Simulation summary

Crystal, Space group, Functional, Birefringence δ, Optical index n
CdAg2SiTe4, I-42m, "r2SCAN, of the electrons alone, at long wavelengths", 0.048, 3.059
FeCaO2, P-42_1m, "HSE06, on the structure from r2SCAN, of the electrons alone, at long wavelengths", 0.166, 2.172